DFT results

Crystal  Space group  System  Theory  Remark  Result
InGaAs2  P3m1  at a (0001) biaxial strain of -1.5%  rev-vdW-DF2  -  calculated gap between filled and empty levels 0.000 eV
hexagonal close-packed osmium  -  (10-10) surface, 11.8 Å thin film  r2SCAN  doubtful: it includes the strain energy of another functional's geometry  surface energy 3.7 J/m²
C54 titanium digermanide  -  (010) surface, 10.7 Å thin film  WC  -  work function 4.5 eV
PtPdSe4  P2_1/c  selenium-site phosphorus (P_Se) (site 2 of 2), 1 of 16 replaced  PBEsol  doubtful: it includes the strain energy of another functional's geometry  substitution energy -0.8 eV
Sn2GeSTe2  P3m1  neutral tellurium on the tin site (Te_Sn) (3-fold site), 24-atom supercell, elemental reference states  WC  doubtful: it includes the strain energy of another functional's geometry  defect formation energy 1.4 eV
Si2CGe  R3m  neutral germanium on the silicon site (Ge_Si) (next to 1 C), 28 atoms per supercell  r2SCAN  -  mean outward shift of the defect site's first shell of neighbours 0.043 Å; largest shift of a host atom 0.055 Å
TaNbS4  P2/m  -  optB88-vdW  -  density of states within about 0.2 eV of the Fermi level 0.529 states/eV per atom
In2Ga3Sb5  C2  neutral indium on the gallium site (In_Ga) (site 1 of 2), 30-atom supercell, elemental reference states  PBE  -  defect formation energy 0.1 eV
Fe3CoNi8  Pmmm  nickel-site gold (Au_Ni) (site 2 of 5), 12.5% Au doping  PBE  -  lattice constant a 3.577 Å; lattice constant b 3.659 Å; lattice constant c 10.75 Å; mean distance from the doped site to its 12 nearest neighbours 2.611 Å; change in volume per atom 5.727 %
zirconium titanate  P2/c  (001) surface, 12.7 Å thin film  HSE06  -  ionization potential 7.1 eV
Ir3Ni2  C2/m  (100) surface, 3.8 Å thin film  LDA  -  work function 5.4 eV
In3GaSe3S  Pm  -  PBE+D3(BJ)  -  mean electron mass 0.08 electron masses
InGa5P5As  P3m1  gallium-site titanium (Ti_Ga) (site 4 of 5), 5% Ti doping  RPBE  -  net spin moment of the cell 1 μB; largest spin moment on one atom 0.830 μB
AgPb  Pm-3m  -  PBE  -  elastic constant C44 12.95 GPa; Poisson's ratio (Hill average) 0.436
TiGeSi  Fdd2  (010) surface, 6.4 Å thin film  LDA  -  work function 4.2 eV
InAlNSb  R3m  -  LDA  -  density of states within about 0.2 eV of the Fermi level 0.250 states/eV per atom